When the intermediate in the aqueous cleavage of the B-O bond of B(OH)F-OSi(OH)3 (a cluster model of borosilicate glass) by HO2⁻ (keeping its O-O bond) (3 further explicit waters, etchant at 1 mol/L, associative path; at this point: adduct) is calculated with ωB97M-V/SMD//B3LYP-D4, the Wiberg bond index of the B–O bond to the leaving group is 0.80, the central B atomic charge (IAO) is 0.94 e and the q_IAO(leaving O) is -0.91 e.